DFT results

| Formula | Case | Method | Remark | Result |
|---|---|---|---|---|
| α-cristobalite SiO2(101) slab terminated by 4.9 single Si–OH groups per nm² of surface | etch step (*NH)(*O)2SiF + HF(g) → (*NH)(*O)SiF2 + *OH (HF breaking the Si-O back bond; NH in place of one of the site's O neighbours), simulation box with 1.63 nm² in-plane area | transition-state theory on RPBE//r2SCAN+rVV10 | r2SCAN+rVV10 missed its lab check on barriers | log10 of the rate of crossing the barrier in s⁻¹ (from the gas at 1 Torr, per free site, 25 °C) -17.6; log10 of the rate of crossing the barrier in s⁻¹ (from the gas at 1 Torr, per free site, 250 °C) -9.2; log10 of the rate of crossing the barrier in s⁻¹ (from the gas at 1 Torr, per free site, 600 °C) -4.6; log10 of the rate constant of crossing the barrier in s⁻¹ (from the adsorbed state, 25 °C) -13.1; log10 of the rate constant of crossing the barrier in s⁻¹ (from the adsorbed state, 250 °C) -2.3; log10 of the rate constant of crossing the barrier in s⁻¹ (from the adsorbed state, 600 °C) 3.4 |
| Si(100)-(2×1):H with one H on each dimer atom | etch step H2O2(g) → H2O (near the surface, with no covalent bond to it) + O (on its neighbour Ge and a further Si), with the surface's Ge-Si parted (the first reaction of H2O2 near the Si-Ge back bond of (*Ge)(*Si)(*SiH)SiH; Ge in place of one of the site's Si neighbours), periodic surface cell, 1.18 nm² in area | transition-state theory on RPBE//r2SCAN+rVV10 | r2SCAN+rVV10 missed its lab check on barriers; another bond may react more easily | log10 of the rate of crossing the barrier in s⁻¹ (from the gas at 1 Torr, per free site, 25 °C) -14.7; log10 of the rate of crossing the barrier in s⁻¹ (from the gas at 1 Torr, per free site, 250 °C) -7.4; log10 of the rate of crossing the barrier in s⁻¹ (from the gas at 1 Torr, per free site, 600 °C) -3.4 |
| Si(001)-2x1:H | reaction Ge2H6(g) + H* → GeH3* + GeH4(g) (exchange with a surface group; the molecule's Ge atom gives one of its own H atoms to the leaving group, and takes the surface's) at a surface Ge atom next to Ge, slab model with a 2.36 nm² lateral cell | transition-state theory on ωB97M-V//r2SCAN+rVV10 with a CCSD(T) cluster correction | not checked against measurements | log10 of the rate of crossing the barrier in s⁻¹ (from the gas at 1 Torr, per free site, 400 °C) -7.1; log10 of the rate of crossing the barrier in s⁻¹ (from the gas at 1 Torr, per free site, 600 °C) -4.7; log10 of the rate of crossing the barrier in s⁻¹ (from the gas at 1 Torr, per free site, 800 °C) -3.1; log10 of the rate of crossing the barrier in s⁻¹ (from the gas at 1 Torr, per free site, 1000 °C) -2.0; log10 of the rate constant of crossing the barrier in s⁻¹ (from the adsorbed state, 400 °C) 0.5; log10 of the rate constant of crossing the barrier in s⁻¹ (from the adsorbed state, 600 °C) 3.6 |